Computed values

a-InGaZnO₄, O atom (bonded to 2 In and 2 Ga; 3.09 Å from the defect) at an O vacancy holding one H (charge +1; as H on metal; the missing O was bonded to 3 In and 1 Zn; nearest metals In at 2.1 Å, In at 2.3 Å, In at 2.4 Å, Zn at 2.4 Å and Zn at 3.0 Å) by HSE06 on r2SCAN geometries (remark: such values missed their lab check; a learned potential made the glass; the sign means little, as η is near 1) => NQCC C_Q for ¹⁷O 2.03 MHz
amorphous Ir₄₅Ta₅₅ with one Ir atom replaced by Rh, unweighted average over sites by RPBE on r2SCAN geometries (remark: not checked against measurements; a learned potential made the glass; only 2 sites gave a value) => ΔE_sub, reference: bulk Rh, bulk Ir 0.12 eV
wurtzite AlN [P63mc], O on N's site next to a vacancy of Al, charge +1, spin 3/2, about Cs symmetry, nucleus: Al with 4 N at 1.87 to 1.89 Å, 1.89 Å from the atom with the most spin by r2SCAN on HSE06 geometries (remark: a state with opposed spins is lower; the ground state is unsure) => ²⁷Al nuclear quadrupole coupling constant (NQCC) 3.79 MHz, site spin magnetisation (Voronoi-cell integration) -0.002 electrons
Si–F bond-breaking reaction of SiF₃-F with NH₃ in water, plus 3 explicit H2O, etchant conc. 1 M, proceeding associatively by r2SCAN-D4/SMD//B3LYP-D4 (remark: this method missed its lab check) => Gibbs energy of activation at 25 °C taken as the largest increase from the reactants or any preceding minimum 73.8 kJ mol⁻¹, base-10 logarithm of the per-bond Eyring rate in s⁻¹ at 25 °C and an etchant concentration of 1 mol L⁻¹ -0.1
amorphous In-Ga oxide (In:Ga = 1:5), O vacancy holding one H (charge 0; as H on metal; the missing O was bonded to 1 In and 2 Ga; nearest metals In at 1.9 Å, Ga at 2.0 Å, Ga at 2.3 Å, Ga at 3.2 Å and Ga at 3.6 Å) by r²SCAN (remark: not checked against measurements; a learned potential made the glass; this form is never the stable one in HSE06) => second-moment width √M_2 of the full In, Ga and H ESR hyperfine envelope 259.9 mT, standard deviation of the complete electron paramagnetic resonance line shape from hyperfine coupling to all indium, gallium and hydrogen nuclei but the single largest contributor 48.6 mT, fractional spin participation ratio in a supercell of approximately 180 atoms 0.048
H-passivated Si(001) (2×1) in which the first atom's dimer partner is one Sn atom, reaction H* + H* → H2(g) (recombinative desorption) at neighbouring atoms of two dimers in one row (Si-H and Si-H), lateral cell area of 2.36 nm² by RPBE//r2SCAN+rVV10 (remark: r2SCAN+rVV10 missed its lab check on barriers) => energy barrier 2.14 eV, energy barrier of the reverse surface reaction, from adsorbed products 0.02 eV, overall reaction barrier, maximum energy rise from any state to a subsequent state, including product desorption 2.14 eV
amorphous Al₂O₃ film surface with an areal OH density of 7.2/nm², reaction O-H* + SiMe3(NEt2) → O-SiMe3* + HNEt2 (SiMe3(NEt2) = (diethylamino)trimethylsilane), A = 1.11 nm², P = 10 Pa by transition-state theory on r2SCAN+rVV10 (remark: this method missed its lab check on sticking probabilities; one patch of a glass that a learned potential made; the slab has a lower form) => log10 of the site-normalized net reaction rate in s⁻¹ at 150 °C, with competing channels neglected -3.0, log10 of the site-normalized net reaction rate in s⁻¹ at 250 °C, with competing channels neglected -3.2, log10 of the site-normalized net reaction rate in s⁻¹ at 350 °C, with competing channels neglected -3.2, log10 of the site-normalized net reaction rate in s⁻¹ at 450 °C, with competing channels neglected -3.3
the reaction CH3CHCH* → CH2CHCH* + H* on Si-terminated C54-TiSi2(111) by rev-vdW-DF2 (remark: not checked against measurements) => reaction energy with each species adsorbed separately 0.12 eV
clean Mo(110) surface after uptake of 14.3 S atoms/nm², A = 0.84 nm² per surface cell by RPBE//r2SCAN+rVV10 (remark: a rebuilt layer, which a real surface needn't reach; r2SCAN+rVV10 missed its lab check on level shifts) => work function 5.25 eV, work function change upon surface modification 0.87 eV
neutral Li atom interacting with a neutral Cl atom in vacuum, most stable electronic state found, E = 0 for the dissociated atoms by scalar-relativistic LDA (remark: not checked against measurements) => interaction potential at an internuclear distance of 0.05 Å 10453.5 eV, interaction potential at an internuclear distance of 0.07 Å 6679.2 eV, interaction potential at an internuclear distance of 0.1 Å 3982.3 eV, interaction potential at an internuclear distance of 0.125 Å 2807.9 eV, interaction potential at an internuclear distance of 0.15 Å 2082.7 eV, interaction potential at an internuclear distance of 0.2 Å 1275.6 eV
gas-phase dissociation Ga(OMe)2⁻ → Ga(OMe) + OCH3⁻ by ωB97M-V//ωB97X-D3(BJ) (remark: not checked against measurements) => ΔE of dissociation at 0 K 2.18 eV
wurtzite AlN co-doped with Ca (8.33% of cation sites) and Ti (8.33% of cation sites), (0001) thin film under 0% biaxial strain, one quasirandom Al₄₀Ca₄Ti₄N₄₈ supercell by LDA (remark: not checked against measurements) => cell length a 3.162 Å, lattice parameter c 4.976 Å
gas-phase DI process e⁻ + Ir(SiH₃)(CO)₄ → 2e⁻ + Ir(SiH₃)(CO)₃⁺ + CO by ωB97M-V//ωB97X-D3(BJ) (remark: not checked against measurements; far from the other functionals) => thermodynamic energy threshold E_thr at 0 K 9.34 eV
reaction Si3H8* → SiH3SiH2* + SiH3* on Si-terminated tetragonal MoSi2(112) precovered with 12.1 O per nm², lateral cell area: 1.24 nm² by optB88-vdW//rev-vdW-DF2 (remark: the same calculation in rev-vdW-DF2 missed its lab check on clean surfaces' barriers; the layer has a lower arrangement that the search missed; the surface itself rearranges; may include a further rebuilding of the surface; a lower path, on which other bonds change too, may exist; only an estimate, as no saddle converged; it binds differently on the clean surface) => change in apparent activation energy relative to the clean surface, both measured from the gas phase 0.33 eV
amorphous indium gallium zinc oxide with an atomic ratio of In:Ga:Zn = 2:2:1, O atom (neighbours Ga at 1.87 Å (which has 4 O), In at 2.12 Å (5 O), In at 2.15 Å (5 O)), sample 2, generated by quenching, no defect introduced, smeared by 1 eV, energy axis anchored to the peak position measured for ZnO by r2SCAN with a full core hole (remark: not checked against measurements; a learned potential made the glass) => O K-edge absorption cross section at the 1st of 4 peaks 1.10 Mb, O K-edge XANES peak height (absolute cross section, 2nd of 4 peaks) 0.60 Mb, photoabsorption cross-section σ at the 3rd of 4 O K-edge peaks 0.71 Mb, O K-edge absorption cross section at the 4th of 4 peaks 0.43 Mb
hydroxylated w-ZnO(0001) with a bridging OH coverage of 5.6 nm⁻², Ga atom (in C2H6Ga; bonded to 2 C, and to 2 O of the surface) of the adsorbed product of the step O-H* + GaMe3 → O-GaMe2* + CH4, 0.92 nm⁻² coverage by HSE06 ΔSCF on r2SCAN+rVV10 geometries (remark: its lab check passed, but had no case like this; the slab has an unscreened polarization field; the slab's own field lowers the top's lines by roughly 0.2 eV against the substrate's; its calibration, in a metal, may not carry over; the product may have lower forms) => BE(Ga 2p3/2) relative to E_vac of the surface prior to adsorption (single-line experimental calibration) 1119.72 eV
polar orthorhombic (Pca21) ZrO2 with Al on 6.25% of the cation sites, Ge on 3.12% of the cation sites and compensating vacancies on 1.56% of the O sites, stress-free, one quasi-random Zr29Al2GeO63 cell by r2SCAN+rVV10 (remark: not checked against measurements; the polar phase is strongly distorted) => mean optical dielectric constant 4.91
Si₅₂N₅₆H₁₆ model of Si-rich a-SiN:H with 13% hydrogen content, reaction Si-Si + HF → Si-F + H-Si of one molecule with one Si-Si bond, at one 2.34 Å bond picked as typical, with the attacked Si bonded to 3 N and 1 Si, and the leaving Si to 3 N and 1 Si at angles of 94°, 101° and 129° to the bond, with the molecule beside it, before it reacts by r2SCAN+rVV10 (remark: the glass is a bond-switching model) => Si···Si separation between the attacked centre and the departing atom 2.34 Å, distance from the molecule-derived F to the attacked Si site 3.48 Å, distance d(F–H) between the molecule's F and the H being transferred 1.04 Å, distance between the leaving Si and the transferred H 3.91 Å
aqueous equilibrium HCl ⇌ Cl⁻ + H⁺ by LC-ωPBE-D3(BJ)/SMD//B3LYP-D4 with no outer waters and a literature proton hydration energy (remark: the same calculation in ωB97M-V/SMD missed its lab check; the method's mean absolute error on like measurements is 3.8 log units) => acid dissociation constant (pKa) at 25 °C 1.5
Ta(110) with adsorbed B₂H₆ and no other surface species or termination layer, coverage 0.81 per nm², reacted: split into 2 × BH2 (on Ta) and 2 × H (on Ta), 4 B-H bonds opened by r2SCAN+rVV10 => nonlocal correlation contribution to the adsorption energy (dispersion) -0.36 eV
the reaction Mo(OH)N* → MoON* + H* on Mo/N-terminated β-Mo2N(001) by r2SCAN+rVV10//rev-vdW-DF2 (remark: this method puts whole depositions too far uphill) => reaction energy with each species adsorbed separately -0.18 eV
clean Ge(001) 2×1, reaction BH3(g) → BH2* + H* (dissociative adsorption; BH2 goes to the Sn atom and H to the Ge atom) at the two atoms of one dimer (bare Ge and bare Sn), lateral cell area of 2.56 nm² by HSE06-D3(BJ)//r2SCAN+rVV10 (remark: r2SCAN+rVV10 missed its lab check on barriers) => apparent activation energy (TS relative to the separated reactants) -0.91 eV, activation energy for the back reaction 0.26 eV
ZnO (P63mc) with Se on 6.25% of the O sites (2.6×10²¹ cm⁻³), periodic array of neutral dopants, at the undoped r2SCAN lattice, no spin-orbit coupling by r²SCAN (remark: not checked against measurements) => shift of the conduction band minimum on doping, referenced to the host atomic cores 0.179 eV, band-unfolding weight of the CBM state 92 %, Se share of the CB edge 2.4 %
amorphous SiO2 with 4.1 OH per nm², MoO2Br2 adsorbed on a full inhibitor layer of (dimethylamino)trimethylsilane (bound by SiMe3(NMe2) + H* → SiC3H9* + C2H7N; 2.8 per nm²), 1.45 nm² cell by HSE06-D3(BJ)//r2SCAN+rVV10 (remark: not checked against measurements; one patch of a glass that a learned potential made; the slab has a lower form) => molecular ΔE_ads (negative for binding) -0.64 eV